DFT results

Ag₂GaAlS₄(110) in I-4, outermost layer S, subsurface AgAl, from the bulk band edges | HSE | E_vac − E_VBM: 6.7 eV
SrAu2P4 in Fddd, (013) surface, ending in P over P and SrAu2, from the bulk band edges | r²SCAN | E_vac − E_VBM: 4.3 eV
LaSiP3 in P21/c, (102) surface, ending in 0.5 P (out of SiP) over La, P, SiP0.5 (out of SiP) and P, from the bulk band edges | r²SCAN | E_vac − E_VBM: 4.4 eV
CaBe₂As₂(10-11) in P-3m1, outermost layer Be, subsurface As, from the bulk band edges | HSE | E_vac − E_VBM: 3.9 eV
CH3O3PSn in P21/c, (010) surface, ending in H over H and C, from the bulk band edges | HSE | E_vac − E_VBM: 6.2 eV
In₂GeTe(101) in I-42d, outermost layer half a layer of In, subsurface Te, from the bulk band edges | r²SCAN+rVV10 | E_vac − E_VBM: 4.8 eV
FeSnF₄(100) in P-1, outermost layer half a layer of Fe, subsurface F, from the bulk band edges | r²SCAN+U | E_vac − E_VBM: 5.2 eV
zirconium trisulfide(101) in P2₁/m, outermost layer S, subsurface S and ZrS, from the bulk band edges | r²SCAN+rVV10 | E_vac − E_VBM: 6.1 eV
Ca₄GeN₄(10-1) in P2₁/c, outermost layer Ge, subsurface N, from the bulk band edges | HSE | E_vac − E_VBM: 4.5 eV
praseodymium aluminum borate(11-1) in C2/c, outermost layer 2 O, subsurface O, Al, O and B₃O₂, from the bulk band edges | HSE (remark: 4f levels left out) | E_vac − E_VBM: 8.3 eV
Ba₃Ta₂VO₉(01-11) in P-3m1, outermost layer Ta₂VO₆, subsurface Ba₃O₃, from the bulk band edges | r²SCAN+U (remark: The ionisation energy lies outside the usual range, so it may be wrong) | E_vac − E_VBM: 3.7 eV
Ba3ScBi3 in P21/c, (001) surface, ending in Ba over Bi, from the bulk band edges | r²SCAN+rVV10 | E_vac − E_VBM: 3.1 eV
MgHfN₂(001) in I4₁/amd, outermost layer N, subsurface MgHf, from the bulk band edges | r²SCAN | E_vac − E_VBM: 4.4 eV
high-temperature clinoenstatite (magnesium metasilicate) in C2/c, (110) slab, outermost layer O, subsurface Mg, from the bulk band edges | HSE | E_vac − E_VBM: 8.8 eV
indium titanate(100) in Pnma, outermost layer O, subsurface In, O, O and InTi, from the bulk band edges | HSE | E_vac − E_VBM: 8.0 eV
HgGa₄Sb₄Te(11-20) in R3m, outermost layer HgGa₄Sb₄Te, subsurface HgGa₄Sb₄Te, from the bulk band edges | HSE | E_vac − E_VBM: 4.8 eV